DFT results

In-Ga-O in the amorphous phase (In:Ga at. ratio 2:1), O atom (bonded to 3 In and 1 Ga at 1.94 to 2.51 Å), pristine structure from quench run 1 by LAK on r2SCAN geometries (remark: such values missed their lab check; a learned potential made the glass) → C_Q(¹⁷O) -2.53 MHz
a-In–Ga–Zn–O with cation ratio In:Ga:Zn = 4:2:3, O atom (bonded to 3 In; 3.12 Å from the defect) at an O vacancy holding one H (charge +1; as H on metal; the missing O was bonded to 3 In; nearest metals In at 2.0 Å, In at 2.5 Å, Zn at 2.8 Å, In at 2.9 Å and In at 3.3 Å) by r2SCAN meta-GGA (remark: such values missed their lab check; a learned potential made the glass; the sign means little, as η is near 1) → C_Q(¹⁷O) 3.29 MHz, η (EFG) 0.96
Ga-Zn-O in the amorphous phase (Ga:Zn at. ratio 1:5), O atom (bonded to 1 Ga and 2 Zn; 3.76 Å from the defect) at interstitial H (charge -1; as H on metal; nearest metals Zn at 1.6 Å, Zn at 1.7 Å, Zn at 3.2 Å, Zn at 3.2 Å and Zn at 3.2 Å) by LAK on r2SCAN geometries (remark: such values missed their lab check; a learned potential made the glass; usually not the lowest form at this charge) → C_Q(¹⁷O) 4.34 MHz
amorphous In-Ga-Zn oxide (In:Ga:Zn = 3:1:2), O atom (bonded to 1 Ga and 3 Zn at 1.89 to 2.11 Å), defect-free, quenched sample 6 by HSE06 on r2SCAN geometries (remark: such values missed their lab check; a learned potential made the glass) → C_Q(¹⁷O) -1.99 MHz